| formula | space group | system | functional | remark | result |
|---|---|---|---|---|---|
| Cd3PbSeTe3 | Pmm2, orthorhombic | - | HSE06 | - | longest distance from Se to its first shell of neighbours 2.930 Å |
| HfSSe | C2/m, monoclinic | at a pressure of 3 GPa | r2SCAN+D3(BJ) | - | longest distance from Se to its first shell of neighbours 2.648 Å; change in volume -7.011 % |
| Pt2La8Se2TeS3 | C2/m, monoclinic | (100) biaxial strain, ε = -1.5% | r2SCAN | - | longest distance from Se to its first shell of neighbours 3.113 Å; strain normal to the (100) plane 0.795 % |
| Sb4SeTe5 | Imm2, orthorhombic | at a pressure of 4.5 GPa | r2SCAN | - | longest distance from Se to its first shell of neighbours 3.049 Å; change in volume -7.821 % |
| Au2RbPSe4 | I222, orthorhombic | - | HSE06 | doubtful: two programs disagree under PBEsol | longest distance from Se to its first shell of neighbours 2.435 Å |
| PbSnCs2Se6 | P1, triclinic | - | r2SCAN | - | longest distance from Se to its first shell of neighbours 2.827 Å |
| Hf2VS2Se4 | Cm | -1% biaxial strain in the (001) plane | r2SCAN+D3(BJ) | - | longest distance from Se to its first shell of neighbours 2.698 Å; strain normal to the (001) plane 0.878 % |
| Pb6S5Se | C2/m, monoclinic | under uniaxial strain of -1.6% in the [100] direction | HSE06 | - | longest distance from Se to its first shell of neighbours 3.045 Å; mean transverse strain 0.504 % |
| SeO3 | Cmcm, orthorhombic | at a pressure of 2 GPa | HSE06+D3 | - | longest distance from Se to its first shell of neighbours 1.597 Å; change in volume -17.61 % |
| C6H2B2Cl2Se4 | P-1 | -1% biaxial strain in the (001) plane | r2SCAN+D3(BJ) | - | longest distance from Se to its first shell of neighbours 1.927 Å |
| Zr3TiSe4 | Fdd2 | -0.8% biaxial strain in the (100) plane | r2SCAN | - | longest distance from Se to its first shell of neighbours 2.770 Å; strain normal to the (100) plane 0.937 % |
| Cu2GeSe3 | Fdd2, orthorhombic | at a pressure of 6 GPa | PBEsol | - | longest distance from Se to its first shell of neighbours 2.449 Å; change in volume -6.940 % |
| CoTaSe5 | Cmcm, orthorhombic | under uniaxial strain of +0.75% in the [100] direction | r2SCAN+rVV10 | - | longest distance from Se to its first shell of neighbours 2.647 Å; mean transverse strain -0.244 % |
| Fe2TeSeS2 | Pm | +3% biaxial strain in the (100) plane | r2SCAN | - | longest distance from Se to its first shell of neighbours 2.588 Å; strain normal to the (100) plane -1.668 % |